Crystal & System & Method & Remark & Core-level Zn 2p3/2 binding-energy shift (relative to the substrate's own line) [eV] & Initial-state part of the Zn 2p3/2 shift (relative to the substrate's own line) [eV] & Final-state (screening) part of the Zn 2p3/2 shift (relative to the substrate's own line) [eV] \\
\hline
wurtzite ZnO(10-10) bearing 11.9 F per nm² after fluorination & surface Zn atom (bonded to 2 F and 2 O, and to F of the adsorbate; 1.3 Å below the adsorbate-free surface's top heavy atom) beside reacted XeF2 (split into FXe (on O) and F (on Zn)), 0.75 nm⁻² coverage & r2SCAN ΔSCF on r2SCAN+rVV10 geometries & its lab check passed, but had no case like this; the surface is metastable, as it has a lower form; other products may be lower & 0.68 & -0.13 & 0.81 \\